Calculated properties

ilmenite AgSbO3 (R-3) / optB86b-vdW / formation energy: -1.05 eV per atom